Computed values

Crystal; Space group; Case; Functional; Density of states within about 0.2 eV of the Fermi level [states/eV per atom]
hexagonal SrAg3Al2; P6/mmm, No. 191; -; LDA; 0.490
NbMoCo4; F-43m; on the lattice of MnNbCo4; vdW-DF2; 2.044
tetragonal PbCdTe2; P4/mmm, No. 123; -; BEEF-vdW; 0.372
hexagonal Ta4Ru3; P6/mmm, No. 191; -; GGA-PBEsol; 1.426